Calculated properties

In2Al3As3P2 (space group Imm2), at 6 GPa by HSE06 -> theoretical smallest direct gap 1.872 eV